1. Ru3Pt (I4/mmm): GGA-PBEsol volume 13.7 Å³/atom
2. Zn$_{3}$Sn$_{3}$Se$_{5}$Te (P3m1): HSE volume 31.1 Å³/atom
3. cadmium diarsenide (I4$_{1}$22), +2% isotropic strain within the (110) plane: DFT-LDA volume 24.3 Å³/atom
4. Cr$_{4}$BC (P4/mbm): HSE volume 8.8 Å³/atom
5. WTiCdO$_{6}$ (P-31c): PET-MAD-S 1.6 (machine-learned potential) volume 12.1 Å³/atom
6. ZrTi2N3 (I4/mmm), -0.75% uniaxial strain along [110]: PET-OMAD-S (machine-learned potential) volume 10.2 Å³/atom
7. MoMnIrGe (F-43m): GGA-PBEsol (remark: doubtful) volume 13.6 Å³/atom
8. CsKMnCl4Br2 (I-4m2): GGA-PBEsol volume 28.1 Å³/atom
9. SnRh$_{6}$Hf (P4/mmm): PET-OMat-S (machine-learned potential) volume 15.4 Å³/atom
10. Pt9AuSn2 (P4/mmm): GGA-PBEsol volume 15.9 Å³/atom
11. Sr4PBiS (I4mm), at 2 GPa: PET-OMAD-S+D3(BJ) (machine-learned potential) volume 31.0 Å³/atom
12. Al$_{2}$Ru (I4/mmm), +1% uniaxial strain parallel to [001]: HSE volume 13.7 Å³/atom
13. Pb$_{2}$SnZn$_{3}$As$_{3}$Sb$_{3}$ (Cm): PET-MAD-S 1.6 (machine-learned potential) volume 29.0 Å³/atom
14. ordered In$_{0.8}$Al$_{0.2}$As$_{0.2}$Sb$_{0.8}$ (R3m): PET-OMAD-S (machine-learned potential) volume 32.1 Å³/atom
15. Sr3Mg4La (P4/mmm): r²SCAN volume 35.3 Å³/atom
16. CsHgZn3As3 (Pmm2): OFR2 volume 23.9 Å³/atom
17. OsSc$_{2}$LiO$_{6}$ (P2$_{1}$/c): GGA-PBEsol volume 10.4 Å³/atom
18. ordered In$_{0.625}$Ga$_{0.375}$N (C222): PET-OMat-S (machine-learned potential) volume 11.9 Å³/atom
19. ordered Ga$_{0.2}$In$_{0.8}$As$_{0.2}$Sb$_{0.8}$ (R3m): PET-OMat-S (machine-learned potential) volume 34.0 Å³/atom
20. Hf$_{2}$FeKO$_{6}$ (Amm2): GGA-PBEsol (remark: not the ground state) volume 13.6 Å³/atom
21. Li$_{2}$TlCsBr$_{4}$ (I-42m): SOGGA volume 32.0 Å³/atom
22. Sb$_{3}$Te$_{4}$ (R-3m), at a pressure of 1.5 GPa: r2SCAN+D3(BJ) volume 30.7 Å³/atom
23. terbium oxysulfide (I4/mmm): r²SCAN volume 16.9 Å³/atom
24. HgSn$_{2}$Pb$_{3}$S$_{6}$ (C2/m): PET-OMAD-S (machine-learned potential) volume 24.1 Å³/atom